| formula | system | method | remark | energy gained by binding F, relative to interstitial F 4.7 Å into a-Si₃N₄, for E_F at the centre of the Al₀.₂₅Ga₀.₇₅N gap [eV] | F binding energy, E_F at the bottom of the Al₀.₂₅Ga₀.₇₅N conduction band, reference interstitial F 4.7 Å into amorphous Si₃N₄, positive when bound [eV] |
|---|---|---|---|---|---|
| nitrogen dangling bond with two Si neighbours and one Ga neighbour plus an added F atom, near the interface of Si₃N₄ grown on the polar faces of Al₀.₂₅Ga₀.₇₅N | 1.1 Å into the amorphous Si3N4 from interface 1, the metal face, (0001), of Al0.25Ga0.75N against Si3N4 | r2SCAN meta-GGA | one site in one model; the site was built around H, so may be tight; a lower structure may be missing; the passivant doesn't stay bonded at the defect; the defect moves or rebonds away from this site; not checked against measurements | -1.81 | -2.34 |